compound & symmetry & system & method & remark & electron affinity [eV] \\
\hline
CaFAt & P4/nmm & freestanding sheet, number of layers: 3 & vdW-DF2 & - & 2.98 \\
Li2O & Pnma & (001) surface, 8.7 Å film & PBEsol & - & 1.09 \\
RaMg$_2$S$_3$(010) slab & Immm & 13.0 Å thick film & r2SCAN & - & 2.38 \\
hexagonal perovskite rubidium cobalt trichloride(11$\bar{2}$0) slab & - & 13.8 Å thick film & r2SCAN & doubtful: the run may have ended in a false, metastable or unconverged electronic or spin state & 4.78 \\
Hf3Zr2Se10 & - & sheet & HSE06 & - & 4.92 \\
MgZn$_2$Te$_3$(010) slab & Cc & 13.2 Å thick film & r2SCAN & - & 3.16 \\
K$_2$CdGeSe$_4$(100) slab & I$\bar{4}$2m & 11.9 Å thick film & PBEsol & - & 3.81 \\
In2HfSiO7 & Cm & (010) surface, 13.2 Å film & HSE06 & - & 3.61 \\